Simulation summary

A (010)-oriented surface of Li2AgCl3 (lithium silver chloride) [#71] (13.1 Å film) was studied in PBEsol, where its electron affinity equals 2.9 eV. Within PBE, a (100)-oriented surface of LiFeAs (lithium iron arsenide) [#129] (3.7 Å film) (remark: doubtful) is found to have a DOS within ~0.2 eV of E_F of 1.298 states/eV per atom. Within rev-vdW-DF2, an isolated sheet of PbBr2 (lead(II) bromide) [#64] (2 layers) is found to have an ionization potential of 7.1 eV. Within r2SCAN, intermetallic AgCuIn4 [#97] is found to have an a of 6.777 angstrom and a unit-cell parameter c of 5.485 angstrom. Within SevenNet-l3i5 (machine-learned potential), IrWO5 (iridium tungsten oxide) [#38] is found to have a Voigt–Reuss–Hill shear modulus of 64.27 GPa and a Hill-averaged Young's modulus of 173.4 GPa. Within LDA, a (110)-oriented film of Ra (radium) (about 11 Å thick, with Mo for the outermost Ra) is found to have a net spin moment of 0.0 μ_B/atom. The (11-20) surface of TaNbC [P3m1] (4.7 Å film) was studied in rev-vdW-DF2 (remark: doubtful: it includes the strain energy of another functional's geometry), where its surface energy γ equals 3.5 J/m2. Within PBE, a (110)-oriented surface of Ru2HgSi (ruthenium mercury silicide) [#123] (4.1 Å film) is found to have a vacuum work function of 4.3 eV.